Calculated properties

Crystal & Symmetry & Case & Theory & Remark & Energy of formation [eV/atom] \\
\hline
Ga2 Ge3 Sn3 Ti4 & Cm, monoclinic & - & OFR2 & doubtful: it includes the strain energy of another functional's geometry & -0.30 \\
Co5 Pd2 & C2/m, monoclinic & - & r2SCAN-L & doubtful: it includes the strain energy of another functional's geometry & 0.07 \\
Bi2 Cs2 K2 Zn1 & R-3m, rhombohedral & - & DFT-HSE06 & - & -0.43 \\
Ge1 Si2 Sr3 Zn3 & R32, rhombohedral & - & r2SCAN+D3(BJ) & doubtful: it includes the strain energy of another functional's geometry & -0.54 \\
Pt5 S4 & P21/c, monoclinic & - & DFT-r2SCAN & - & -0.43 \\
Ge2 Ni2 Ti1 Zr1 & R3m, rhombohedral & - & DFT-r2SCAN & - & -0.79 \\
Ga3 Rh1 Sc2 & P63/mmc, hexagonal & - & DFT-PBEsol & - & -0.79 \\
Cr8 W1 & I4/mmm, tetragonal & - & PET-OMat-S (machine-learned potential) & - & 0.04 \\
Br6 Ir1 Li2 & P-31m, trigonal & - & DFT-PBEsol & doubtful: it includes the strain energy of another functional's geometry & -0.97 \\
Au4 Li2 Pd1 & Immm, orthorhombic & - & PET-MAD-S 1.6 (machine-learned potential) & - & -0.37 \\
Ba2Ca7Se3Te6 & Cm & - & DFT-HSE06 & - & -1.95 \\
Ga1 Hf3 Mn1 Sb2 Zr2 & Amm2, orthorhombic & - & DFT-PBEsol & - & -0.39 \\
Au2 Pb1 Y2 & P42/mnm, tetragonal & - & DFT-PBEsol & - & -0.83 \\
NbS2 & R-3m & sheet, 1 layer & r2SCAN+D3(BJ) & - & -1.15 \\
C1 Ge1 Si2 & Pmn21, orthorhombic & - & DFT-r2SCAN & - & 0.23 \\
CsAgSnCl6 & P312 & - & DFT-r2SCAN & - & -1.33 \\